{"formula": "La5RuTe4", "sg": "I4/m", "case": "(001) surface, 9.6 Å film", "xc": "PET-OMAD-S (machine-learned potential)", "surface energy σ [J m-2]": 0.39}
{"formula": "Ga₅P₂AsSb₂(010) surface", "sg": "Imm2", "case": "8.1 Å thick", "xc": "WC", "remark": "doubtful: it includes the strain energy of another functional's geometry", "surface energy σ [J m-2]": 0.64}